Computed values

Within SG4, germanium on the zinc site (Ge_Zn) in wurtzite-stannite Cu2ZnSiSe4 (on 1 of 4 sublattice sites) is found to have a substitution energy E_sub of 1.46 eV.
Cl substituting for O (site 2 of 3) in α-BaZrP2O8 [C2/m] (1 in 32) was studied in r²SCAN, where its substitution energy E_sub equals 4.51 eV.
Antimony on the zirconium site (Sb_Zr) in rock salt ZrC (on 1 of 16 sublattice sites) was studied in optB88-vdW (remark: doubtful: it includes the strain energy of another functional's geometry), where its substitution energy E_sub equals 6.62 eV.
Bismuth on the copper site (Bi_Cu) in delafossite CuAlO2 [R-3m, #166] (on 1 of 13 sublattice sites) was studied in r²SCAN, where its substitution energy E_sub equals 1.95 eV.
Si substituting for Al (next to 8 Al, 2 Nb, 1 Ta and 1 W) in TaNbWAl9 [Fmm2] (1 in 27) was studied in r2SCAN-L (remark: doubtful: it includes the strain energy of another functional's geometry), where its substitution energy E_sub equals 0.86 eV.
Within GGA-PBEsol, C substituting for P in Ca5SbP2 [Fmmm] (1 in 8) is found to have a substitution energy E_sub of 4.10 eV.
Within WC, niobium on the tungsten site (Nb_W) in tetragonal Co2WSi3 [P-4m2, #115] (on 1 of 4 sublattice sites) (remark: doubtful: it includes the strain energy of another functional's geometry) is found to have a substitution energy E_sub of -0.63 eV.
Within r²SCAN, indium on the silicon site (In_Si) in hexagonal Sn2GeSi [P-6m2, #187] (on 1 of 8 sublattice sites) (remark: doubtful) is found to have a substitution energy E_sub of 0.29 eV.
Within PET-OMat-S (machine-learned potential), ruthenium on the titanium site (Ru_Ti) in monoclinic TiAu4 [C2/m, #12] (on 1 of 6 sublattice sites) is found to have a substitution energy E_sub of 3.02 eV.
Palladium at a substitutional site (Pd_Fe) in bcc Fe (on 1 of 32 sublattice sites) was studied in r²SCAN, where its substitution energy E_sub equals -0.31 eV.
F substituting for O (site 1 of 2) in BaO2 [Cmce] (1 in 16) was studied in HSE (remark: doubtful: it includes the strain energy of another functional's geometry), where its substitution energy E_sub equals -2.14 eV.
Within DFT-LDA, Te substituting for Se (site 2 of 5) in Nb2Mo2S3Se5 [P3m1] (1 in 15) (remark: doubtful: it includes the strain energy of another functional's geometry) is found to have a substitution energy E_sub of 0.69 eV.
Within vdW-DF-cx, Ta substituting for W in Rb3NaW2O8 [P-3m1] (1 in 6) (remark: doubtful: it includes the strain energy of another functional's geometry) is found to have a substitution energy E_sub of 1.10 eV.
Within r²SCAN, palladium on the platinum site (Pd_Pt) (4-fold site) in orthorhombic La2CoPt3Ge4 [C222, #21] (on 1 of 9 sublattice sites) is found to have a substitution energy E_sub of 0.37 eV.
Within WC, sodium on the magnesium site (Na_Mg) in rhombohedral K2MgC2O6 [R-3m, #166] (on 1 of 4 sublattice sites) (remark: doubtful: it includes the strain energy of another functional's geometry) is found to have a substitution energy E_sub of 3.18 eV.
Within GGA-PBEsol, cadmium on the mercury site (Cd_Hg) in tetragonal Ag2HgSnTe4 [I-42m, #121] (on 1 of 4 sublattice sites) is found to have a substitution energy E_sub of -0.40 eV.